Zn6S5Te [C2] by DFT (PBEsol) → transverse sound velocity vt of the polycrystalline aggregate 2.652 km s⁻¹, elastic Debye temperature θD 322.5 K